Simulation summary

| Compound | Case | Functional | Remark | Result |
|---|---|---|---|---|
| a Si dangling bond (backed by two C and one O) near the interface of SiO2 on 3C-SiC(001) | 0.8 Å into the 3C-SiC from interface 2, Fermi level at the VBM of 3C-SiC, against H2 molecules | HSE06 | one site in one model; not checked against measurements | formation energy starting from the H-saturated site, charge state q = +1 -0.73 eV; formation energy starting from the H-saturated site, charge state q = 0 1.12 eV; formation energy starting from the H-saturated site, charge state q = -1 4.06 eV |
| pristine Ru(0001) slab | band of the in-plane vibration of H bonded to three Ru (the lower in wavenumber of 2 such; one mode per cell) at the reacting site after the step OMe* → H2C=O* + H* (earlier: OMe is adsorbed alone), supercell cross-section 1.0 nm² | r2SCAN+rVV10 | not checked against measurements; the product may have lower forms | IR intensity per cell with the field normal to the surface 0.0 km/mol |
| monoclinic zirconium oxide | chlorine on the oxygen site paired with nitrogen on the oxygen site (Cl_O–N_O), charge +3, spin 1/2, on the O site with 3 Zr at a mean 2.09 Å and the O site with 3 Zr at a mean 2.09 Å, about C1 symmetry, nucleus: Zr with 7 O at 2.03 to 2.28 Å, 3.1 Å from the atom with the most spin | HSE06 | the isotropic part is numerically unsure by about 3 MHz; the isotropic part lacks core polarization | zirconium-91 principal hyperfine coupling (smallest in magnitude) -16.1 MHz; intermediate-magnitude principal value of the ⁹¹Zr hyperfine tensor -16.5 MHz; largest-magnitude principal value of the ⁹¹Zr hyperfine tensor -25.3 MHz |
| amorphous mixed oxide of indium, gallium and zinc in the atomic proportions 1:3:6 | O atom (neighbours Ga at 1.89 Å (which has 4 O), Zn at 1.93 Å (4 O), In at 2.07 Å (6 O)), undefected host, quenched structure no. 5 | HSE06 ΔSCF on r2SCAN geometries | not checked against measurements; a learned potential made the glass | ΔBE(O 1s) relative to the O mean in the defect-free film 0.13 eV |